Computed values

- α-Al2O3 [No. 167], vanadium at the Al position, in its lowest form at each charge: DFT-r2SCAN (remark: not checked against measurements) relaxation volume (charge -1, Fermi level at the valence band top) 7.1 Å³, relaxation volume (charge -1, Fermi level at the conduction band bottom) -0.8 Å³
- monoclinic HfO2 [No. 14], Nb at the Hf position complexed with a H interstitial (Nb_Hf–H_i), in its lowest form at each charge: DFT-r2SCAN (remark: not checked against measurements) relaxation volume (charge +1, Fermi level at the valence band top) -1.4 Å³, relaxation volume (charge +1, Fermi level at the conduction band bottom) -0.5 Å³